Relaxed structures from a DFT study of the reaction In-O-H* + InMe3 → In-O-InMe2* + CH4 (next cycle's ligand exchange; following O-H* + InMe3 → O-InMe2* + CH4 and then O-InMe2* + H2O → O-InMe(OH)* + CH4 and then O-InMe(OH)* + H2O → O-In(OH)2* + CH4; the grafted In is bonded to one O and one OH of the surface) on α-cristobalite SiO2(101) with 4.9 single silanols per nm²

They can include metastable forms, forms that only their symmetry keeps from distorting, and reference structures, such as a clean host or a free molecule. Many lattices were held, and may come from another functional. Learned potentials proposed many of the starting structures, and made any amorphous part.

A slab (2 C, 22 H, 2 In, 66 O and 32 Si atoms), relaxed in r2SCAN+rVV10 with the first 40 atoms held:
124
Lattice="12.8567 0 0 -2.0524 12.6918 0 0 0 27.5" pbc="T T F"
H 7.08 2.814 6
H 3.353 5.987 6
H -0.375 9.16 6
H 8.755 12.333 6
H 1.73 0.184 6.474
H 10.859 3.357 6.474
H 7.132 6.53 6.474
H 3.405 9.703 6.474
O 5.86 1.102 7.332
O 2.133 4.275 7.332
O 11.262 7.448 7.332
O 7.535 10.621 7.332
Si 6.589 2.542 7.355
Si 2.862 5.715 7.355
Si -0.866 8.888 7.355
Si 8.264 12.061 7.355
Si 2.254 0.294 7.843
O 9.266 0.518 7.774
Si 11.383 3.467 7.843
O 5.539 3.691 7.774
Si 7.656 6.64 7.843
O 1.812 6.864 7.774
Si 3.929 9.813 7.843
O 10.942 10.037 7.774
O 0 2.816 7.898
O 9.129 5.989 7.898
O 5.402 9.162 7.898
O 1.675 12.335 7.898
Si 5.232 0.017 8.345
O 2.383 1.84 8.29
Si 1.505 3.19 8.345
O 11.512 5.013 8.29
Si 10.634 6.363 8.345
O 7.785 8.186 8.29
Si 6.907 9.536 8.345
O 4.058 11.358 8.29
O 7.806 2.577 8.414
O 4.078 5.75 8.414
O 0.351 8.923 8.414
O 9.48 12.096 8.414
Si 1.651 8.068 8.841
Si 10.772 11.237 8.85
Si 9.108 1.72 8.857
O 10.408 2.679 8.863
Si 5.377 4.89 8.854
O 6.68 5.846 8.867
O 2.957 9.016 8.87
O -0.775 12.186 8.867
O 5.254 0.669 9.823
O 1.546 3.825 9.829
O 10.688 7.005 9.825
O 6.931 10.156 9.832
O 1.453 7.466 10.334
O 10.502 10.653 10.329
O 8.95 1.163 10.365
O 5.169 4.319 10.351
O 9.249 5.32 11.216
O 1.756 11.675 11.182
Si 4.603 0.393 11.276
O 0.131 2.145 11.262
Si 0.925 3.555 11.288
Si 10.024 6.739 11.264
O 5.506 8.53 11.324
Si 6.297 9.951 11.298
O -0.082 4.781 11.638
O 8.998 7.928 11.617
O 5.31 11.174 11.619
O 3.596 1.597 11.667
Si 1.965 7.727 11.836
Si 11.067 10.821 11.836
Si 9.433 1.362 11.902
Si 5.676 4.508 11.878
O -0.323 10.157 11.904
O 10.91 0.757 12.148
O 7.162 3.908 12.063
O 3.415 7.082 12.119
O 2.072 9.278 12.23
O -1.642 12.379 12.233
O 9.555 2.933 12.293
Si 8.695 4.293 12.348
O 5.791 6.076 12.267
Si 1.171 10.646 12.305
O 5.765 0.383 12.401
Si 12.47 1.084 12.386
O 2.08 3.589 12.414
O 11.188 6.742 12.399
Si 4.963 7.452 12.399
O 7.484 9.946 12.396
O 8.374 0.607 12.848
Si 3.389 2.713 12.83
Si -0.33 5.914 12.753
Si 8.781 9.058 12.763
O 10.072 10.031 12.844
Si 5.072 12.261 12.815
O 4.667 3.719 12.86
O 0.917 6.975 12.855
O 8.854 5.025 13.805
O 1.243 11.281 13.754
O -0.12 1.741 13.854
O 5.095 8.053 13.916
H 0.791 1.674 14.182
H 9.702 4.893 14.245
O -0.554 5.263 14.232
H 8.664 7.386 14.237
H 5.988 8.304 14.195
O 8.446 8.325 14.179
O 4.828 11.563 14.226
O 3.021 2.093 14.267
H -0.222 4.366 14.36
H 3.046 5.759 14.51
H -0.821 8.84 14.488
H 3.589 1.483 14.809
In 2.91 11.4 14.905
H 3.807 9.015 15.114
In 1.476 7.766 15.346
C 2.752 6.07 15.514
C -0.37 8.806 15.482
O 2.972 9.372 15.468
H -0.199 9.828 15.817
O 4.419 0.408 15.873
H 2.235 5.242 16.001
H 3.647 6.33 16.08
H -1.052 8.295 16.163
H 5.16 0.844 16.305

A slab (2 C, 22 H, 2 In, 66 O and 32 Si atoms), relaxed in r2SCAN+rVV10 with the first 40 atoms held:
124
Lattice="12.8567 0 0 -2.0524 12.6918 0 0 0 27.5" pbc="T T F"
H 7.08 2.814 6
H 3.353 5.987 6
H -0.375 9.16 6
H 8.755 12.333 6
H 1.73 0.184 6.474
H 10.859 3.357 6.474
H 7.132 6.53 6.474
H 3.405 9.703 6.474
O 5.86 1.102 7.332
O 2.133 4.275 7.332
O 11.262 7.448 7.332
O 7.535 10.621 7.332
Si 6.589 2.542 7.355
Si 2.862 5.715 7.355
Si -0.866 8.888 7.355
Si 8.264 12.061 7.355
Si 2.254 0.294 7.843
O 9.266 0.518 7.774
Si 11.383 3.467 7.843
O 5.539 3.691 7.774
Si 7.656 6.64 7.843
O 1.812 6.864 7.774
Si 3.929 9.813 7.843
O 10.942 10.037 7.774
O 0 2.816 7.898
O 9.129 5.989 7.898
O 5.402 9.162 7.898
O 1.675 12.335 7.898
Si 5.232 0.017 8.345
O 2.383 1.84 8.29
Si 1.505 3.19 8.345
O 11.512 5.013 8.29
Si 10.634 6.363 8.345
O 7.785 8.186 8.29
Si 6.907 9.536 8.345
O 4.058 11.358 8.29
O 7.806 2.577 8.414
O 4.078 5.75 8.414
O 0.351 8.923 8.414
O 9.48 12.096 8.414
Si 1.65 8.067 8.843
Si 10.772 11.237 8.85
Si 9.108 1.719 8.858
O 10.408 2.679 8.863
Si 5.377 4.891 8.853
O 6.68 5.847 8.867
O 2.957 9.015 8.871
O -0.775 12.186 8.867
O 5.255 0.672 9.822
O 1.55 3.825 9.828
O 10.688 7.007 9.824
O 6.934 10.156 9.832
O 1.448 7.467 10.338
O 10.499 10.657 10.33
O 8.948 1.164 10.366
O 5.171 4.32 10.351
O 9.248 5.32 11.214
O 1.755 11.673 11.17
Si 4.6 0.393 11.274
O 0.126 2.147 11.257
Si 0.924 3.555 11.285
Si 10.022 6.74 11.261
O 5.495 8.531 11.309
Si 6.292 9.948 11.294
O -0.081 4.785 11.627
O 8.995 7.928 11.613
O 5.309 11.173 11.617
O 3.594 1.596 11.668
Si 1.956 7.726 11.843
Si 11.061 10.825 11.838
Si 9.428 1.364 11.904
Si 5.672 4.512 11.879
O -0.329 10.163 11.906
O 7.159 3.917 12.073
O 3.407 7.083 12.123
O 10.905 0.761 12.152
O 2.062 9.278 12.234
O -1.648 12.383 12.239
O 9.549 2.935 12.297
Si 8.694 4.298 12.35
O 5.784 6.081 12.265
Si 1.167 10.651 12.297
O 5.761 0.38 12.401
Si 12.466 1.089 12.386
O 2.075 3.587 12.414
O 11.186 6.744 12.395
Si 4.955 7.457 12.391
O 7.472 9.933 12.401
Si -0.337 5.909 12.749
O 8.369 0.606 12.849
Si 3.386 2.714 12.829
Si 8.778 9.055 12.762
O 10.061 10.037 12.843
Si 5.068 12.258 12.814
O 4.663 3.721 12.859
O 0.911 6.97 12.867
O 1.244 11.301 13.74
O 8.859 5.036 13.804
O -0.123 1.755 13.85
O 5.089 8.066 13.905
H 0.788 1.688 14.179
H 9.716 4.92 14.232
O -0.58 5.238 14.216
H 8.644 7.368 14.219
H 5.979 8.33 14.181
O 8.459 8.316 14.179
O 4.823 11.556 14.224
O 3.019 2.096 14.268
H -0.281 4.326 14.327
H 3.587 1.486 14.809
H 3.485 6.104 14.833
In 2.905 11.395 14.903
H -1.188 8.281 15
H -0.264 9.805 15.039
H 3.778 9 15.108
In 1.437 7.761 15.364
H 2.123 5.145 15.456
C -0.393 8.829 15.508
O 2.945 9.362 15.46
C 2.698 6.062 15.587
O 4.418 0.404 15.872
H 5.159 0.835 16.309
H 3.159 6.065 16.576
H -0.669 8.961 16.556

A slab (2 C, 22 H, 2 In, 66 O and 32 Si atoms), relaxed in r2SCAN+rVV10 with the first 40 atoms held:
124
Lattice="12.8567 0 0 -2.0524 12.6918 0 0 0 27.5" pbc="T T F"
H 7.08 2.814 6
H 3.353 5.987 6
H -0.375 9.16 6
H 8.755 12.333 6
H 1.73 0.184 6.474
H 10.859 3.357 6.474
H 7.132 6.53 6.474
H 3.405 9.703 6.474
O 5.86 1.102 7.332
O 2.133 4.275 7.332
O 11.262 7.448 7.332
O 7.535 10.621 7.332
Si 6.589 2.542 7.355
Si 2.862 5.715 7.355
Si -0.866 8.888 7.355
Si 8.264 12.061 7.355
Si 2.254 0.294 7.843
O 9.266 0.518 7.774
Si 11.383 3.467 7.843
O 5.539 3.691 7.774
Si 7.656 6.64 7.843
O 1.812 6.864 7.774
Si 3.929 9.813 7.843
O 10.942 10.037 7.774
O 0 2.816 7.898
O 9.129 5.989 7.898
O 5.402 9.162 7.898
O 1.675 12.335 7.898
Si 5.232 0.017 8.345
O 2.383 1.84 8.29
Si 1.505 3.19 8.345
O 11.512 5.013 8.29
Si 10.634 6.363 8.345
O 7.785 8.186 8.29
Si 6.907 9.536 8.345
O 4.058 11.358 8.29
O 7.806 2.577 8.414
O 4.078 5.75 8.414
O 0.351 8.923 8.414
O 9.48 12.096 8.414
Si 1.647 8.066 8.841
Si 10.772 11.238 8.845
Si 9.108 1.72 8.853
O 10.408 2.677 8.866
Si 5.377 4.895 8.863
O 6.686 5.842 8.865
O 2.956 9.015 8.87
O -0.775 12.187 8.867
O 5.281 0.657 9.833
O 1.554 3.814 9.835
O 10.654 6.992 9.835
O 6.987 10.148 9.83
O 1.416 7.459 10.324
O 10.492 10.651 10.318
O 8.942 1.139 10.354
O 5.164 4.38 10.381
O 1.732 11.664 11.129
O 5.567 8.428 11.236
Si 4.596 0.361 11.266
O 0.093 2.168 11.26
Si 0.925 3.556 11.294
O 9.273 5.314 11.298
Si 10.03 6.745 11.3
Si 6.337 9.847 11.268
O -0.051 4.801 11.648
O 5.297 11.055 11.561
O 3.629 1.579 11.673
O 9.01 7.937 11.677
Si 1.963 7.72 11.816
Si 11.075 10.835 11.813
Si 9.434 1.337 11.886
Si 5.661 4.547 11.92
O -0.329 10.144 11.87
O 3.414 7.063 12.03
O 10.906 0.733 12.143
O 7.142 3.923 12.069
O 2.088 9.282 12.17
O -1.612 12.4 12.184
O 9.505 2.892 12.299
Si 1.166 10.628 12.258
O 5.757 0.274 12.412
Si 12.468 1.08 12.372
O 2.073 3.536 12.43
Si 8.675 4.277 12.397
O 5.755 6.088 12.408
O 11.22 6.761 12.403
Si 4.934 7.487 12.411
O 7.465 9.897 12.424
Si 5.086 12.189 12.678
O 8.374 0.515 12.811
Si 3.401 2.691 12.836
Si -0.307 5.93 12.769
Si 8.819 9.083 12.817
O 10.072 10.098 12.841
O 4.66 3.708 12.871
O 0.941 6.987 12.868
O 1.25 11.289 13.695
O 5.065 8.301 13.796
O -0.135 1.707 13.853
O 8.773 4.918 13.885
H 5.286 10.495 14.139
O 4.86 11.374 14.12
H 0.771 1.627 14.192
H 9.648 5.121 14.234
O -0.537 5.266 14.238
O 3.064 2.036 14.27
O 8.705 8.46 14.304
H -0.242 4.355 14.358
H 2.921 5.446 14.38
H 4.269 8.558 14.406
H 7.971 7.862 14.475
H 3.657 1.409 14.739
H -0.243 9.433 15.015
In 2.761 11.035 15.024
O 3.158 9.106 15.279
C 2.885 5.827 15.403
In 1.686 7.593 15.405
H -1.011 7.925 15.559
H 3.898 6.075 15.724
C -0.171 8.602 15.72
O 4.61 0.194 15.779
H 2.474 5.052 16.05
H 5.329 0.497 16.342
H -0.225 8.997 16.737

A slab (2 C, 22 H, 2 In, 66 O and 32 Si atoms), relaxed in r2SCAN+rVV10 with the first 40 atoms held:
124
Lattice="12.8567 0 0 -2.0524 12.6918 0 0 0 27.5" pbc="T T F"
H 7.08 2.814 6
H 3.353 5.987 6
H -0.375 9.16 6
H 8.755 12.333 6
H 1.73 0.184 6.474
H 10.859 3.357 6.474
H 7.132 6.53 6.474
H 3.405 9.703 6.474
O 5.86 1.102 7.332
O 2.133 4.275 7.332
O 11.262 7.448 7.332
O 7.535 10.621 7.332
Si 6.589 2.542 7.355
Si 2.862 5.715 7.355
Si -0.866 8.888 7.355
Si 8.264 12.061 7.355
Si 2.254 0.294 7.843
O 9.266 0.518 7.774
Si 11.383 3.467 7.843
O 5.539 3.691 7.774
Si 7.656 6.64 7.843
O 1.812 6.864 7.774
Si 3.929 9.813 7.843
O 10.942 10.037 7.774
O 0 2.816 7.898
O 9.129 5.989 7.898
O 5.402 9.162 7.898
O 1.675 12.335 7.898
Si 5.232 0.017 8.345
O 2.383 1.84 8.29
Si 1.505 3.19 8.345
O 11.512 5.013 8.29
Si 10.634 6.363 8.345
O 7.785 8.186 8.29
Si 6.907 9.536 8.345
O 4.058 11.358 8.29
O 7.806 2.577 8.414
O 4.078 5.75 8.414
O 0.351 8.923 8.414
O 9.48 12.096 8.414
Si 1.644 8.064 8.848
Si 10.773 11.236 8.848
Si 9.107 1.718 8.857
O 10.409 2.672 8.868
Si 5.379 4.901 8.867
O 6.69 5.842 8.862
O 2.953 9.015 8.868
O -0.775 12.188 8.867
O 1.536 3.807 9.836
O 10.66 6.996 9.826
O 7.035 10.157 9.818
O 5.246 0.617 9.855
O 1.385 7.475 10.327
O 10.505 10.654 10.325
O 8.915 1.155 10.367
O 5.188 4.436 10.408
O 5.518 8.443 11.127
O 0.082 2.126 11.245
O 9.271 5.272 11.244
Si 6.326 9.838 11.218
O 1.662 11.675 11.239
Si 4.562 0.357 11.296
Si 0.876 3.54 11.28
Si 10.008 6.719 11.269
O 5.287 11.063 11.449
O -0.142 4.748 11.622
O 8.956 7.892 11.619
O 3.656 1.62 11.705
Si 1.909 7.683 11.842
Si 11.019 10.821 11.848
Si 9.378 1.324 11.912
Si 5.633 4.653 11.959
O 3.387 7.068 11.985
O -0.384 10.144 11.976
O 10.86 0.752 12.166
O 7.109 4.04 12.185
O 2.023 9.247 12.229
O -1.682 12.381 12.244
Si 1.121 10.596 12.345
O 5.731 0.225 12.439
Si 12.426 1.082 12.384
O 9.404 2.87 12.366
O 2.021 3.542 12.419
Si 8.674 4.311 12.412
O 11.175 6.754 12.389
Si 4.875 7.591 12.368
O 7.413 9.855 12.412
O 5.712 6.192 12.469
Si 5.064 12.11 12.636
O 8.336 0.451 12.822
Si 3.377 2.757 12.837
Si -0.368 5.887 12.752
O 0.904 6.886 12.838
Si 8.754 9.012 12.781
O 9.982 10.062 12.824
O 4.608 3.807 12.88
O 4.924 8.542 13.665
H 4.939 10.135 13.818
O 1.23 11.213 13.813
O -0.179 1.746 13.851
O 8.925 5.039 13.854
O 4.8 11.151 13.987
H 0.726 1.683 14.192
H 9.844 5.047 14.164
O -0.715 5.187 14.184
H 8.565 7.329 14.217
O 8.602 8.294 14.223
O 3.061 2.122 14.284
H -0.323 4.323 14.357
H 3.741 1.625 14.793
H 3.903 5.464 15.023
H 2.462 6.49 15.031
In 2.855 11.394 14.964
C 3.372 6.237 15.582
O 4.831 0.567 15.693
In 4.606 7.981 15.735
H 2.135 9.157 15.879
O 2.996 9.59 15.952
H 5.632 0.899 16.109
H 7.138 8.646 16.429
H 6.126 10.092 16.386
H 3.102 5.839 16.561
C 6.168 9.052 16.716
H 6.061 9.017 17.801
